DFT (r2SCAN) predicts that B$_\text{Si}$–O$_\text{i}$ in Si-I (charge -1, C1 but nearly Cs symmetry, local vibrational mode: the 2nd highest of 5) has a harmonic vibrational wavenumber of 683 1/cm, a harmonic mode frequency ω (64-site supercell, Brillouin zone sampled at one point) of 684 1/cm, a harmonic LVM frequency for ¹⁰B instead of ¹¹B at the defect B site of 708 1/cm and a harmonic wavenumber for ²⁸Si → ³⁰Si substitution at a site 1.62 Å from the O atom of the defect of 680 1/cm. ωB97X-D3(BJ) gives gaseous C2HF⁻ (doublet, anion of: fluoroacetylene) (remark: the ion is at best metastable) a harmonic vibrational wavenumber (mode 1 of 6, in increasing order) of 484 1/cm, a harmonic vibrational wavenumber (mode 2 of 6, in increasing order) of 643 1/cm, a harmonic vibrational wavenumber (mode 3 of 6, in increasing order) of 727 1/cm, a harmonic vibrational wavenumber (mode 4 of 6, in increasing order) of 914 1/cm, a harmonic vibrational wavenumber (mode 5 of 6, in increasing order) of 1634 1/cm and a harmonic vibrational wavenumber (mode 6 of 6, in increasing order) of 3159 1/cm. r2SCAN+rVV10 predicts that the band of the scissor of SH2 bonded to Zn (4 modes per cell) on zincblende ZnS(110) surface with one H$_{2}$S adsorbed per surface Zn atom and 1/3 of the molecules dissociated to SH + H (simulation cell of 1.2 nm²) has an intensity-weighted mean harmonic frequency of 1165 1/cm and a harmonic freq. (deuterated, H → D) of 835 1/cm. B3LYP-D4/C-PCM with no outer waters gives HI in water (singlet) a harmonic wavenumber of 2272 cm-1. r2SCAN+rVV10 predicts that the band of the C-C stretch of CH bonded to two C and Ru (the higher in wavenumber of 2 such; 2 modes per cell) at the reacting site after the step O-H* + RuCp2 → O-Ru(C5H5)* + CpH on α-cristobalite SiO$_{2}$(101) slab bearing 4.9 single silanols (≡Si-OH) per square nanometer of surface (simulation cell of 1.6 nm²) (remark: such values missed their lab check in r2SCAN+rVV10; the product may have lower forms) has an intensity-weighted mean harmonic frequency of 1370 1/cm and a harmonic freq. (deuterated, H → D) of 1343 1/cm. rev-vdW-DF2 predicts that the band of the antisymmetric C-H stretch of CH3 bonded to N (the higher in wavenumber of 2 such; 4 modes per cell) at the reacting site after the step Hf(NEtMe)4 → Hf(NEtMe)3* + NEtMe* on bare β-Si3N4(0001) (1.5 nm² cell) (remark: such values missed their lab check in r2SCAN+rVV10; the product may have lower forms) has an intensity-weighted mean harmonic frequency of 2988 1/cm. DFT (r2SCAN) gives Si on Zr's site next to interstitial H in monoclinic ZrO2 in P21/c (charge -1, C1 symmetry, local vibrational mode: the 3rd highest of 6) (remark: its lab check passed, but had no case like this) a harmonic vibrational wavenumber of 941 1/cm, a harmonic wavenumber with deuterium substituted for the hydrogen atom of the defect of 928 1/cm, a wavenumber ν̃ in the harmonic approximation (Si-30 replacing Si-28 on the defect's Si site) of 938 1/cm and a harmonic LVM frequency with one ¹⁶O located 1.64 Å from the defect Si replaced by ¹⁸O of 920 1/cm. rev-vdW-DF2 predicts that the band of the antisymmetric Si-C stretch of CH3 bonded to Si (mixed with the rock of CH3 bonded to Si; one mode per cell) at the reacting site after the step N-H* + SiMe3(NMe2) → N-SiMe3* + HNMe2 on AlN(10-10) with NH$_{2}$ and H coadsorbed one per site on all first-layer Al and N atoms respectively (simulation cell of 0.9 nm²) (remark: the product may have lower forms) has an ω$_{harm}$ of 672 1/cm. ωB97X-D3(BJ) gives gaseous Co(NH2)⁻ (quartet, anion of: amidocobalt) a harmonic vibrational wavenumber (mode 1 of 6, in increasing order) of 361 1/cm, a harmonic vibrational wavenumber (mode 2 of 6, in increasing order) of 516 1/cm, a harmonic vibrational wavenumber (mode 3 of 6, in increasing order) of 553 1/cm, a harmonic vibrational wavenumber (mode 4 of 6, in increasing order) of 1537 1/cm, a harmonic vibrational wavenumber (mode 5 of 6, in increasing order) of 3471 1/cm and a harmonic vibrational wavenumber (mode 6 of 6, in increasing order) of 3559 1/cm. r2SCAN+rVV10 predicts that the band of the Ge-H stretch of GeH bonded to three Si (one mode per cell) on Si0.5Ge0.5(100), with OH on each dimer's Si and H on its Ge, on alternate sides of the row (1.2 nm² cell) (remark: one random arrangement of the alloy) has an ω$_{harm}$ of 2039 1/cm, an anharmonic frequency (Morse estimate) of 1958 1/cm and a harmonic freq. (deuterated, H → D) of 1452 1/cm. HSE06 at r2SCAN's lattice gives H$_\text{i}$–O$_\text{i}$ in monoclinic Ga$_{2}$O$_{3}$ (charge -1, C1 but nearly Cs symmetry, local vibrational mode: the 3rd highest of 5, a bend or wag of H across its bond to O) a harmonic vibrational wavenumber of 1097 1/cm. rev-vdW-DF2 predicts that the band of the rock of CH3 bonded to Si (mixed with the Si-O stretch of OH bonded to Si; the highest in wavenumber of 3 such; 4 modes per cell) at the reacting site after the step O-H* + SiMe3(NMe2) → O-SiMe3* + HNMe2 on 4H-SiC(0001), with one OH on each top Si atom (1.0 nm² cell) (remark: an idealized termination; the product may have lower forms) has an intensity-weighted mean harmonic frequency of 837 1/cm. r2SCAN+rVV10 gives the band of the torsion of NH2 bonded to Ga (mixed with the Ga-N stretch of NH2 bonded to Ga; the 2nd highest in wavenumber of 4 such; 2 modes per cell) on GaN(0001) with a full mixed monolayer on the first-layer Ga atoms (75% NH$_{2}$, 25% NH$_{3}$) (simulation cell of 1.0 nm²) (remark: the slab has an unscreened polarization field) an intensity-weighted mean harmonic frequency of 525 1/cm and a harmonic freq. (deuterated, H → D) of 394 1/cm. PBEsol at r2SCAN's lattice gives Hf on Al's site next to interstitial O in α-Al2O3 in R-3c (charge +1, C1 symmetry, local vibrational mode: the 2nd highest of 2, mainly a stretch of Al-O) (remark: its lab check passed, but had no case like this; may lie within the host's longitudinal optical band) a harmonic vibrational wavenumber of 900 1/cm. RPBE at r2SCAN's lattice gives P$_\text{Si}$–V$_\text{Zr}$ in ZrSiO$_{4}$ in I4$_{1}$/amd, No. 141 (charge -3, C2v symmetry, local vibrational mode: the highest of 2) (remark: its lab check passed, but had no case like this) a harmonic vibrational wavenumber of 1176 1/cm. r2SCAN+rVV10 gives the band of the rock of CH3 bonded to C (mixed with the C-C stretch of CH3 bonded to C; the lower in wavenumber of 2 such; one mode per cell) at the reacting site after the step OH* + EtSH → SEt* + H2O on hydroxylated m-HfO$_{2}$(-111) (2.3 terminal OH and 2.3 μ-OH per nm²) (simulation cell of 1.3 nm²) (remark: such values missed their lab check in r2SCAN+rVV10; the product may have lower forms) an ω$_{harm}$ of 986 1/cm and a harmonic freq. (deuterated, H → D) of 770 1/cm.